Simulation summary

crystal & symmetry & system & theory & surface energy [J/m2] \\
\hline
BaAu$_{2}$SiSe$_{4}$ & C222$_{1}$, No. 20 & (010) surface & r²SCAN+rVV10 & 0.49 \\
Nd$_{2}$O$_{2}$Se & P-3m1, No. 164 & (01-11) surface & r2SCAN meta-GGA & 0.67 \\
Sc$_{3}$Cu$_{2}$Ga & P-3m1, No. 164 & (11-20) surface & r2SCAN meta-GGA & 1.39 \\
Nb2C & Pnma & (201) surface & r2SCAN meta-GGA & 2.88 \\